DFT results

[GGA-PBEsol] ScSn3 (0001) surface (P6_3/mmc), 11.3 Å thick: N(E) within ~0.2 eV of EF = 0.733 states/eV per atom
[MACE-MPA-0 (machine-learned potential)] AlCuO6Ti2 (R3): volume per atom = 10.1 Å^3/atom
[GGA-PBEsol] cerium hexaboride (111) surface (Pm-3m), 7.1 Å thick: surface energy per unit area = 1.77 J/m2
[r²SCAN] Pb3Se4Sn (Pm-3m): crystallographic density Dx = 7.568 g/cm3, mean distance to the closest neighbouring atom = 3.071 Å, a-axis length = 6.142 Å, mean bond length at the Pb site for 6-fold coordination = 3.071 Å, mean bond length at the Sn site for 6-fold coordination = 3.071 Å
[PBE+D3(BJ)] HfS2Se2Ti (Cm), 2D form, layer count 1 (remark: doubtful): N(E) within ~0.2 eV of EF = 0.092 states/eV per atom
[GGA-PBEsol] CrO4Re (P-43m), Bi_Cr, 1 out of 8 (remark: doubtful: the moment doesn't fit the electron count, so bands are partly filled on this k-mesh): net spin magnetization integrated over the cell = 32.5 μB, largest on-site spin moment = 3.014 μB
[GGA-PBEsol] Cl6CsRbSn (F-43m): effective mass of electrons = 0.51 m_e
[GGA-PBE] Au4In3Sn (Pmm2), Ag_Au (next to 2 Au, 3 In and 4 Sn), dopant: Ag, 25%: a-axis length = 3.766 Å, unit-cell edge length b = 4.383 Å, lattice parameter c = 10.72 Å, avg. dopant–NN distance (9 neighbors) = 2.978 Å, ΔV/V (per-atom volumes) = 0.029 %
[GGA-PBE] ordered In0.5Al1.5O3 (R3), N_O (4-fold site), dopant: N, 16.7%: computed widest DOS gap near the Fermi level EF = 2.078 eV, computed energy of the lowest unoccupied state relative to the highest occupied state = 0.396 eV
[PET-OMat-S (machine-learned potential)] Ge2NiPd (P2_1/m): lowest q = 0 optical phonon frequency ν_opt (minus sign if imaginary) = 86.08 cm-1
[revPBE] CuNiSi (110) surface (F-43m), 5.7 Å thick: N(E) within ~0.2 eV of EF = 0.614 states/eV per atom
[r²SCAN+rVV10] α-SnO (P4/nmm), sheet, 2 layers: E_vac − E_VBM = 4.71 eV; vs measured: SnO (P4/nmm): ionisation energy 4.65 eV (film, p-type, measured in air, photoelectron spectroscopy in air)